Computed values

PBEsol on r2SCAN geometries predicts that the recoil ejection of F from the surface of rearranged amorphous Al<sub>2</sub>O<sub>3</sub> with F (topmost F, bonded to 1 surface Al atom, initial velocity along the outward normal, 1.11 nm² supercell, T = 0 K) (remark: not checked against measurements; a learned potential made the glass) has a frozen-atom removal energy (to take neutral F far away with every atom frozen) of 7.25 eV.